Computed values

- second transition state (TS2) on the pathway in which HF2⁻ attacks Ge(OH)3-OGe(OH)3 (a cluster representing GeO2) in water and breaks its Ge–O bond, 6 further explicit waters, etchant at 1 mol/L, associative path; at this point: H transfer: B3LYP-D4/C-PCM Ge–O(leaving group) distance 1.967 Å, modulus of the imaginary frequency ω_i 626 cm⁻¹
- alpha-GaN, nitrogen vacancy defect paired with an indium-on-gallium substitution, charge +2, spin 1/2, about Cs symmetry, nucleus: Ga with 4 N at 1.92 to 2.01 Å, 5.19 Å from the atom with the most spin: HSE06 (remark: rough, as it's sensitive to the k-mesh; the isotropic part lacks core polarization) A_iso(⁶⁹Ga) 17.5 MHz, ⁶⁹Ga anisotropic hyperfine parameter b (A∥ = a + 2b) 1.56 MHz
- elementary step Hf(CH2)(CH3)* → Hf(CH3)* + CH2* on HfN(100) with mixed Hf/N termination: r2SCAN+rVV10//rev-vdW-DF2 (remark: this method puts whole depositions too far uphill) reaction energy for separately adsorbed reactants and products 1.44 eV
- the reaction MoO2(acac)2* → MoO2(CH3C(O)CHC(CH2)O)(acac)* + H* on Mo(321), acac: acetylacetonate: optB88-vdW//rev-vdW-DF2 (remark: the same calculation in rev-vdW-DF2 missed its lab check; the barrier may be far too high, as the path may not begin at the reactant's lowest pose) reaction barrier measured from the adsorbed reactant 0.62 eV
- β-Si3N4 (space group P63/m, No. 176), hafnium-on-silicon substitution paired with a hafnium-on-silicon substitution, charge 0, atom: Hf with 5 N at 1.98 to 2.87 Å, part of the defect: PBEsol ΔSCF on r2SCAN geometries (remark: such values missed their lab check, which had only other elements; the frozen core may make Hf's shifts 10 to 20% too large) ΔE_B(Hf 4f) relative to Hf_Si (q = 0) -0.03 eV
- interstitial Ir in Si-rich a-SiN:H (13 at.% H), q = 0, ensemble mean over amorphous models, lowest-energy site in each: PBEsol on r2SCAN geometries (remark: not checked against measurements; the glass is a bond-switching model; an electronic state is unsure) dissolution energy relative to bulk Ir 0.39 eV, E_sol (ref. free Ir atom) -7.99 eV
- clean β-Ga2O3(010) slab, ordered monolayer of the phosphonic acid C6H7O3P (R-PO(OH)2 → RPO3H* + H*, R = phenyl, H* on a surface anion), molecules packed at 1.46 per nm², 1 to a cell: optB88-vdW on rev-vdW-DF2 geometries (remark: not checked against measurements; the uncoated surface has a lower, rebuilt form; protons moved, so the layer isn't quite the equation's product) per-molecule reaction energy ΔE_r (from the uncoated surface and gaseous reactant, ΔE_r < 0 favorable) -4.72 eV
- (111) surface of TiN with a full oxygen overlayer where the next nitrogen layer would lie and hydrogen on every third oxygen atom, surface O atom (bonded to 3 Ti, and to Ti of the adsorbate; level with the adsorbate-free surface's top heavy atom; one of 3 alike) beside the adsorbed product of the step O-H* + TiCl4 → O-TiCl3* + HCl, adsorption density 1.08 nm⁻²: r2SCAN+rVV10 (remark: an idealized termination; the product may have lower forms) d_min(O–Ti) 2.03 Å, distance from O to its farthest bonded Ti neighbor 2.06 Å, distance from surface O to the bonded Ti atom of the adsorbate 2.16 Å
- cluster of 2 Mn atoms on α-cristobalite SiO2(101) terminated by 2.4 OSi(CH3)3 and 2.4 OH groups per square nanometer, lowest total energy among the structures sampled, no cluster-surface reaction: HSE06+D3(BJ)//r2SCAN+rVV10 (remark: the same calculation in r2SCAN+rVV10 missed its lab check; an atom lies within the surface; may include a change of the surface itself; rests on an intact structure that is metastable against reacting with the surface) energy gain per atom on clustering of isolated adatoms (positive if clustering is favourable) -0.12 eV, single-atom removal energy, referenced to an isolated adatom on the surface -0.24 eV
- zinc-blende InP, sulfur-on-phosphorus substitution paired with a beryllium-on-indium substitution, charge 0, C3v symmetry, local vibrational mode: the 6th highest of 6, mostly of atoms other than the defect's Be, in a phonon gap: r²SCAN (remark: its lab check passed, but had no case like this) ν_harm 191 cm⁻¹, harmonic vibrational wavenumber after ³²S → ³⁴S substitution of one S atom 2.41 Å from the Be of the defect 186 cm⁻¹
- clean m-HfO2(-111), one impact of a neutral 50 eV Ne atom, normal incidence, impact line 0.80 Å from an O atom 1.2 Å below the top and 1.59 Å from a Hf atom 1.2 Å below the top, slab at 0 K, at peak force on the projectile: RPBE on r2SCAN geometries (remark: not checked against measurements; one trajectory, not a mean) potential energy U, with U = 0 for the slab at rest and the projectile infinitely far away 18.23 eV
- the aqueous cleavage of the In-O bond of InF2(H2O)-OIn(OH)2(H2O) (a cluster model of In2O3) by acid hydrolysis with H3O⁺, 3 further explicit waters, etchant at 1 mol/L, hydrolysis: PBE0-D3(BJ)/SMD//B3LYP-D4 (remark: this method missed its lab check; includes the metal's uptake of water; the metal may hold too few waters; forms with a further bridge, which can be much lower, were left out) activation free energy ΔG‡ for breaking the In-O bond at 25 °C (referenced to infinitely separated reactants) -38.4 kJ/mol, ΔG of the product complex vs. separated reactants (25 °C) -61.3 kJ/mol